Calculated properties

Neutral interstitial Cu in K2CdSn (Cmcm) (32-atom cell) was studied in DFT-r2SCAN, where its maximum host-atom displacement equals 0.266 Å.
Neutral interstitial Ac in AcHgO6I (P312) (27-atom cell) was studied in DFT-r2SCAN, where its maximum host-atom displacement equals 0.931 Å.
A neutral Se interstitial in Mo5S3Se7 (Cm) (45-atom cell) was studied in r²SCAN+D3(BJ), where its maximum host-atom displacement equals 1.468 Å.
A neutral C interstitial in Y6AlSb2 (P-62m) (27-atom cell) was studied in DFT-r2SCAN, where its maximum host-atom displacement equals 0.629 Å.
A neutral B interstitial in SrGa6 (P4/mmm) (28-atom cell) was studied in DFT-PBEsol, where its maximum host-atom displacement equals 0.065 Å.
Within DFT-PBEsol, neutral interstitial W in Zr3WN6 (Cmc21) (40-atom cell) is found to have a maximum host-atom displacement of 0.657 Å.
Neutral interstitial C in NbIr2Rh (P4/mmm) (32-atom cell) was studied in DFT-r2SCAN, where its maximum host-atom displacement equals 0.076 Å.
Neutral Al on the Ni site (site 1 of 4) in PtNi4CuAl6 (P4mm) (24-atom cell) was studied in DFT-r2SCAN, where its maximum host-atom displacement equals 0.140 Å.
Neutral interstitial Au in Au3In4 (C2/m) (28-atom cell) was studied in DFT-r2SCAN, where its maximum host-atom displacement equals 0.269 Å.
Within DFT-HSE06, neutral interstitial Sn in Li2SnGeS4 (Cm) (32-atom cell) is found to have a maximum host-atom displacement of 1.346 Å.
Within DFT-r2SCAN, neutral B on the Ni site in LaNi3GaB (P-31m) (36-atom cell) is found to have a maximum host-atom displacement of 0.114 Å.
Within DFT-r2SCAN, neutral interstitial F in double perovskite Ca2FeOsO6 (40-atom cell) (remark: doubtful) is found to have a maximum host-atom displacement of 1.076 Å.